crystal & space group & system & theory & mean Fermi velocity [×10⁵ m/s] \\
\hline
cubic Ga1 Li2 Pt1 & F-43m & DFT-r2SCAN optimised crystal structure & HSE06 & 11.2 \\